Simulation summary

According to HSE06 on r2SCAN geometries, a single interstitial Ni atom in a-La$_2$Hf$_2$O$_7$ (charge q = 0, average of all cells) (remark: not checked against measurements; a learned potential made the glass; an electronic state is unsure) has a barrier to diffuse 10 Å from its lowest-energy site of 1.61 eV.